DFT results

According to r2SCAN+U, Li2CoFeO4 (space group Imma) has an E_above_hull of 37 meV per atom and a theoretical density of 4.69 g/cm3. According to DFT-r2SCAN, InP3 (space group R-3m) has an E_above_hull of 54 meV per atom. At the DFT-r2SCAN level, V2RhAl2 (space group I4/mmm) shows an E_above_hull of 54 meV per atom. At the r2SCAN+rVV10 level, Cs2FeTe2 (space group Ibam) shows an E_above_hull of 40 meV per atom. At the r2SCAN+rVV10 level, Sr4PaN4 (space group C2/m) shows an E_above_hull of 41 meV per atom, a cohesive energy of 5.00 eV per atom, a theoretical density of 5.81 g/cm3 and a formation enthalpy with spin-orbit coupling of -1.248 eV per atom. At the r2SCAN+rVV10 level, Ba4Mn2S4I5 (space group C2) shows an E_above_hull of 19 meV per atom, a cohesive energy of 4.20 eV per atom, a theoretical density of 4.79 g/cm3 and a formation enthalpy with spin-orbit coupling of -1.834 eV per atom. According to r2SCAN+rVV10, (O2)FeF6 (space group P-1) has an E_above_hull of 0.0 meV per atom, a cohesive energy of 3.19 eV per atom and a theoretical density of 3.15 g/cm3. According to r2SCAN+rVV10, Na2BiCl6 (space group C2/m) has an E_above_hull of 60 meV per atom, a cohesive energy of 2.87 eV per atom, a theoretical density of 3.24 g/cm3 and a formation enthalpy with spin-orbit coupling of -1.418 eV per atom. At the DFT-r2SCAN level, LiCo6Ge6 (space group P6/mmm) shows an E_above_hull of 18 meV per atom, a density of states at the Fermi level of 0.36 per eV per atom and a bare Sommerfeld coefficient of 10.9 mJ/(mol K²). At the DFT-r2SCAN level, Na4Al3Si3O12 (space group P-43n) shows an E_above_hull of 25 meV per atom and a cohesive energy of 5.71 eV per atom. At the DFT-r2SCAN level, Cr3CoRh4 (space group I4/mmm) shows an E_above_hull of 24 meV per atom. According to r2SCAN+rVV10, La7TcCl12 (space group R-3) has an E_above_hull of 54 meV per atom, a cohesive energy of 4.86 eV per atom and a theoretical density of 3.83 g/cm3. At the DFT-r2SCAN level, V6Ru5Pt (space group Immm) shows an E_above_hull of 84 meV per atom, a cohesive energy of 5.74 eV per atom, a density of states at the Fermi level of 0.98 per eV per atom, a bare Sommerfeld coefficient of 27.6 mJ/(mol K²), a theoretical density of 10.17 g/cm3 and a formation enthalpy with spin-orbit coupling of -0.302 eV per atom. At the DFT-r2SCAN level, Hf2AuGa2 (space group P4/mbm) shows an E_above_hull of 13 meV per atom. According to DFT-r2SCAN, V3Zn4 (space group P6_3/m) has an E_above_hull of 108 meV per atom. At the DFT-r2SCAN level, VAgAl (space group P4/nmm) shows an E_above_hull of 66 meV per atom. According to DFT-r2SCAN, V2Pd4Au3 (space group C2/m) has an E_above_hull of 41 meV per atom. According to r2SCAN+rVV10, CsAgCu2Br6 (space group P-1) has an E_above_hull of 69 meV per atom, a cohesive energy of 2.81 eV per atom, a density of states at the Fermi level of 0.32 per eV per atom, a bare Sommerfeld coefficient of 7.5 mJ/(mol K²) and a theoretical density of 4.65 g/cm3. According to DFT-r2SCAN, Ti3VAl2N2 (space group P3m1) has an E_above_hull of 46 meV per atom. According to DFT-r2SCAN, Y3GaN (space group Cmcm) has an E_above_hull of 39 meV per atom, a cohesive energy of 5.08 eV per atom, a density of states at the Fermi level of 0.37 per eV per atom and a bare Sommerfeld coefficient of 4.35 mJ/(mol K²). According to r2SCAN+rVV10, Ba3NS (space group C2/c) has an E_above_hull of 85 meV per atom, a cohesive energy of 4.19 eV per atom and a theoretical density of 4.50 g/cm3. According to r2SCAN+rVV10, RbMnS2 (space group C2/c) has an E_above_hull of 59 meV per atom, a cohesive energy of 3.75 eV per atom and a theoretical density of 3.21 g/cm3. At the DFT-r2SCAN level, YZr3 (space group P-6m2) shows an E_above_hull of 87 meV per atom, a cohesive energy of 5.21 eV per atom, a density of states at the Fermi level of 0.96 per eV per atom, a bare Sommerfeld coefficient of 9.04 mJ/(mol K²) and a theoretical density of 5.92 g/cm3. At the r2SCAN+U level, YVO3 (space group P2_1/c) shows an E_above_hull of 0.0 meV per atom and a theoretical density of 5.55 g/cm3. At the DFT-r2SCAN level, Ca8PN4 (space group F-43m) shows an E_above_hull of 103 meV per atom and a cohesive energy of 3.97 eV per atom. According to DFT-r2SCAN, La4Ir2Sb (space group Cmcm) has an E_above_hull of 22 meV per atom, a cohesive energy of 5.61 eV per atom, a density of states at the Fermi level of 0.78 per eV per atom, a bare Sommerfeld coefficient of 12.95 mJ/(mol K²), a theoretical density of 8.24 g/cm3 and a formation enthalpy with spin-orbit coupling of -0.935 eV per atom. According to DFT-r2SCAN, V3Zn3Al (space group P6_3/m) has an E_above_hull of 83 meV per atom. At the r2SCAN+rVV10 level, Cs5Re2N6 (space group C2/c) shows an E_above_hull of 41 meV per atom, a cohesive energy of 4.21 eV per atom, a theoretical density of 5.77 g/cm3 and a formation enthalpy with spin-orbit coupling of -0.453 eV per atom. According to DFT-r2SCAN, In7Sn (space group Fm-3m) has an E_above_hull of 46 meV per atom. At the DFT-r2SCAN level, Ti3Mn5B2 (space group P4/mbm) shows an E_above_hull of 77 meV per atom. According to r2SCAN+rVV10, Ba4PS2 (space group Cmcm) has an E_above_hull of 76 meV per atom, a cohesive energy of 4.45 eV per atom and a theoretical density of 4.29 g/cm3. According to DFT-r2SCAN, ZnIn5 (space group Cmmm) has an E_above_hull of 76 meV per atom.